Computed values

DFT-HSE06 predicts that strontium substituting for hafnium in melt-quenched amorphous Hf–Si–O (16.7 at.% Hf, 16.7 at.% Si and 66.7 at.% O) (remark: this method failed its lab check; a learned potential made the glass) has a standard deviation over sites of the 0/-1 transition level above the valence band edge of 0.36 eV, a standard deviation over sites of the -1/-2 transition level above the valence band edge of 0.32 eV and a standard deviation over sites of the 0/-2 transition level above the valence band edge of 0.27 eV.
DFT-r2SCAN predicts that interstitial nitrogen in melt-quenched amorphous Sc–O (40 at.% Sc and 60 at.% O) (mean over sites) (remark: the same calculation in HSE06 failed its lab check; a learned potential made the glass) has a (1-/3-) CTL above the VBM of 2.18 eV and a (1+/3-) CTL above the VBM of 1.97 eV.
r2SCAN+rVV10 gives amorphous Al47Hf36W17 oxide (remark: a learned potential made the glass) a cv (harmonic, 100 K) of 0.141 J/g·K, a cv (harmonic, 150 K) of 0.218 J/g·K, a cv (harmonic, 200 K) of 0.281 J/g·K, a cv (harmonic, 250 K) of 0.331 J/g·K, a cv (harmonic, 300 K) of 0.369 J/g·K and a cv (harmonic, 400 K) of 0.422 J/g·K.
r2SCAN+D3 predicts that amorphous As29Ge7Te64 (remark: a learned potential made the glass) has a calculated Eg (without band tails) of 1.028 eV.